Simulation summary

Within r2SCAN, Al substituting for As in Ti3Mn3SiAs2 (space group P-62m) (1 in 6) (remark: doubtful) is found to have a mean density of states in a window of roughly ±0.4 eV centred on E_F of 0.520 states/eV per atom, a spin polarization near E_F of -9.78 %, a total spin moment m_s of the cell of 23.43 μ_B and a largest single-site spin moment (m_max) of 3.347 μ_B.
Within r2SCAN, Sr2Ca2MgAg (space group #2) is found to have a mean density of states in a window of roughly ±0.4 eV centred on E_F of 0.910 states/eV per atom.
A neutral native iridium interstitial (Ir_i) in Ca3Ir2Si4 (space group #12) (27-atom supercell) was studied in r2SCAN, where its greatest distance moved by any host atom equals 0.477 Å.
A slab cut parallel to the (0001) plane of V2Ru (thickness ≈ 13 Å, indexed as {111} in the underlying cubic cell) was studied in PBEsol, where its E_vac − E_F equals 4.03 eV.
The (010) facet of CaMg3Zn (space group #11) (t_film = 4.3 Å) was studied in BEEF-vdW, where its theoretical band-gap energy equals 0.00 eV.
Within PBEsol, GeAs5 (space group #12) is found to have a mean separation ⟨d⟩ between germanium and its 6 closest neighbors of 2.666 Å and a mean separation ⟨d⟩ between arsenic and its 6 closest neighbors of 2.688 Å.
Within r2SCAN, chlorine on the phosphorus site (Cl_P) (site 1 of 5) in BeP2 (space group #15) (1/48 substitution) (remark: doubtful: the moment doesn't fit the electron count, so bands are partly filled on this k-mesh) is found to have a total spin moment m_s of the cell of 1 μ_B and a largest single-site spin moment (m_max) of 0.178 μ_B.
Chromium on the manganese site (Cr_Mn) in LiMnO4 (space group #63) (25% Cr doping) was studied in mTASK, where its total spin moment m_s of the cell equals 1 μ_B and its largest single-site spin moment (m_max) equals 0.573 μ_B.
Within r2SCAN, indium on the cadmium site (In_Cd) in CdF2 (space group #136) (1/8 substitution) is found to have a unit-cell edge length a of 5.115 Å, a lattice constant c of 3.522 Å, an average nearest-neighbor distance at the 6-coordinate dopant site of 2.127 Å and a relative change in volume per atom of 0.666 %.
Within r²SCAN+rVV10, Cu4Zn3Al2 (space group #164) (remark: doubtful: it includes the strain energy of another functional's geometry) is found to have a formation energy from the elements of -0.14 eV/atom.
Within HSE06, a neutral cadmium-on-germanium antisite defect (Cd_Ge) in Ag2CdGeTe4 (space group #82) (32-atom supercell, elemental reference states) (remark: doubtful: it includes the strain energy of another functional's geometry) is found to have a defect formation energy of 0.60 eV.
Silicon on the phosphorus site (Si_P) in In3P2O8 (space group #220) (1/8 substitution) was studied in MACE-MPA-0 (machine-learned potential), where its substitutional energy equals -0.73 eV.